According to r²SCAN shifted to the HSE06 gap, orthorhombic ThCs2F6 (Immm) has a refractive index at long wavelengths of 1.50, an electronic permittivity of 2.25, a refractive index at 589 nm of 1.51, a birefringence at long wavelengths of 0.011, a birefringence at 589 nm of 0.012 and a Abbe number of 85. As measured, ThCs2F6 (phase not stated) has a refractive index of 1.5 (at 589 nm, least principal value).